p(2×1)-O/W(110) with O at 0.5 ML in 3-fold hollow sites, recoil ejection of W from the surface, kick along the outward normal to the W atom, which has 10 W-W and 1 W-O bonds to the surface and lies 1.20 Å below the highest atom, 1.13 nm² cell at 0 K, one trajectory after a recoil of 11.22 eV | r²SCAN molecular dynamics | outward normal displacement of W at t = 16.01 fs: 0.53 Å | outward normal displacement of W at t = 33.68 fs: 1.06 Å | outward normal displacement of W at t = 51.68 fs: 1.55 Å | outward normal displacement of W at t = 72.68 fs: 2.04 Å | outward normal displacement of W at t = 96.68 fs: 2.54 Å | outward normal displacement of W at t = 123.68 fs: 3.02 Å